1. interstitial Bi in amorphous W₂C, initial guess: largest voids, structure relaxed, mean across sites: RPBE on r2SCAN geometries (remark: not checked against measurements; a learned potential made the glass; an estimate, as the glass settled further at some sites) solution energy (against bulk Bi) 4.14 eV
2. fluorinated monoclinic HfO₂(1̄11) surface with 18.3 F atoms per nm², one impact of a neutral 50 eV Ne atom, 0° incidence (along the normal), aimed 0.1 Å from the top Hf atom, passing an F 1.8 Å above the top at 0.54 Å and an Hf at the top at 0.10 Å, slab temperature 0 K, depths from the uppermost host atom, positive into the slab: r2SCAN molecular dynamics (remark: one trajectory, not a mean) distance from the projectile to its nearest atom (at 0.6 fs) 2.77 Å, distance from the projectile to its nearest atom (at 3.6 fs) 2.14 Å, distance from the projectile to its nearest atom (at 6.6 fs) 1.53 Å, distance from the projectile to its nearest atom (at 10 fs) 1.14 Å, distance from the projectile to its nearest atom (at 15.1 fs) 1.85 Å, distance from the projectile to its nearest atom (at 20.7 fs) 2.02 Å
3. (011̄2) surface of InF₃, ligand transfer F* + TiCl4 → Cl* + TiFCl3, which hands Cl to a top In atom (originally bonded to 6 F; already with 1 Cl in place of as many F), surface unit cell of 1.17 nm²: rev-vdW-DF2//r2SCAN+rVV10 (remark: not checked against measurements) adsorption energy before reaction (negative if bound) -1.43 eV, reaction energy (from the separated reactants to the separated products) -0.24 eV
4. splitting of adsorbed N(CH₃)₂ into adsorbed CH₃NCH₂ and one hydrogen adatom on Si-terminated TaSi₂(101̄2) with silicon predeposited at an areal density of 11.8 atoms/nm², 1.53 nm² surface supercell: r2SCAN+rVV10//rev-vdW-DF2 (remark: not checked against measurements) reaction energy (each species adsorbed separately) -0.49 eV
5. one HF molecule on free-standing graphene with a four-atom hole (one C and its three neighbours): HSE06-D3(BJ) on r2SCAN+rVV10 geometries (remark: r2SCAN+rVV10 missed its lab check on the few such cases measured; assumes that the spin changes freely; partly strain, at r2SCAN+rVV10's lattice constant) barrier to pass through the sheet from its physisorption well 2.20 eV
6. amorphous Ga-Zn oxide (Ga:Zn = 1:5), Ga atom (bonded to 4 O at 1.82 to 1.85 Å), defect-free, quenched sample 3: r2SCAN with semicore states (remark: such values missed their lab check; a learned potential made the glass) quadrupole coupling C_Q of ⁷¹Ga -8.2 MHz
7. zircon (O₄SiZr), substitutional N on the O site, total magnetic moment 1 μB for q = +4 and 2 μB for q = +3: HSE06 hybrid DFT (remark: it has rearranged away from the named sites; the same atoms are lower as another defect; one charge is never the lowest (negative U); one vibration describes it poorly; from an extrapolated curve; such values missed their lab check) Huang Rhys factor (charge +4, from the geometry of charge +3) 62
8. hafnium zirconium oxide HfZrO₄ (Pc), Ga–La complex (Ga_Hf–La_Hf), polar orthorhombic phase, Hf and Zr in alternate (001) planes, charge -2, atom: O with 1 Ga at 1.91 Å, 1 Zr at 2.04 Å and 1 La at 2.30 Å, 1.9 Å from the defect: PBEsol ΔSCF on r2SCAN geometries (remark: such values missed their lab check) core-level O 1s binding-energy shift (relative to the same site in the perfect crystal) -0.46 eV, core-level O 1s binding-energy shift (relative to the mean over O's sites in the perfect crystal) -0.69 eV
9. dissociation of adsorbed Al(CH₃)₃ into adsorbed Al(CH₃)₂ and CH₃ on the Al-terminated Al₃Ti(110) surface precovered with 17.1 aluminum atoms per nm², 1.4 nm² surface supercell: harmonic transition-state theory on RPBE//rev-vdW-DF2 (remark: the surface itself rearranges; the reactant is unbound in this method, so this means little) log10 of the forward rate constant in s⁻¹ (200 °C) 11.7, log10 of the forward rate constant in s⁻¹ (300 °C) 12.0, log10 of the forward rate constant in s⁻¹ (400 °C) 12.1
10. amorphous InGaZnO₄ with an O vacancy, site-averaged (4 sites), O site coordinated by 1 Ga + 2 Zn, EF = E_CBM, reference ½O₂: HSE06 hybrid DFT (remark: a learned potential made the glass; not checked against measurements) formation energy (charge +2) 3.31 eV
11. clean (111) surface of aluminum, F atom (in F5W; bonded to W; F-W 1.90 Å) of the adsorbed product of the step WF6 → WF5* + F*, adsorbate coverage of 0.91 per nm²: PBEsol ΔSCF on r2SCAN+rVV10 geometries (remark: not checked against measurements; the product may have lower forms) core-level F 1s binding-energy shift (relative to F bonded to W in gaseous WF6, after adding the adsorbate-free surface's work function) -5.91 eV
12. ruthenocene (RuCp2) on the adsorbate-free Pt(111) surface, adsorbed without dissociation, 0.94/nm²: rev-vdW-DF2 (remark: the same calculation in r2SCAN+rVV10 missed its lab check; partly dissociated, with a bond stretched by over 18%) adsorption energy (negative if bound) -1.84 eV
13. α-Al₂O₃, substitutional Ta on the Al site, charge 0, spin 1, about C3 symmetry, nucleus: Ta with 6 O at 2.04 to 2.12 Å, part of the defect and with the most spin: HSE06 hybrid DFT (remark: transition-metal guests' couplings missed their lab check; much of the isotropic part may be the PAW potential's error; the PAW potential made test molecules' isotropic parts too large; the orbital term is left out, and may be large; the isotropic part lacks core polarization; in a test radical the isotropic part was over 25% off the all-electron value) isotropic ¹⁸¹Ta hyperfine coupling a -485 MHz
14. interstitial Ca in amorphous Al₃O₃N, energetically preferred site of each cell, arithmetic mean over cells: r2SCAN+rVV10 on r2SCAN geometries (remark: not checked against measurements; a learned potential made the glass; a charge between them is left out, as it didn't stay on the guest) transition level above valence band (+2/0) 2.79 eV
15. hydroxylated α-cristobalite SiO₂(101) (single silanols, 4.9 OH/nm²), Br atom (in Br2Sb; bonded to Sb; one of 2 alike) of the adsorbed product of the step O-H* + SbBr3 → O-SbBr2* + HBr, adsorbate coverage of 0.61 per nm²: r2SCAN on r2SCAN+rVV10 geometries (remark: the product may have lower forms; less sure, as electrons probably drifted into a level that the hole pulls down) Bader charge of Br (with the core hole, counting its charge) 0.15 e, adsorbate's gain of Bader electrons with the core hole (which overstates the charge transfer) 0.15
16. InGaZnO4 (R3m) with P on 11.1% of the In sites (1.4×10²¹ cm⁻³), crystal with Ga and Zn in separate layers, periodic array of neutral dopants, at the undoped r2SCAN lattice, site symmetry m, no spin-orbit coupling: LAK on r2SCAN geometries (remark: not checked against measurements; another form is close in energy, and other methods may prefer it) shift of the valence band edge on doping (aligned at the host's cores) 0.045 eV, spectral weight kept by the valence band edge 74 %, share of the valence band edge on P 0.2 %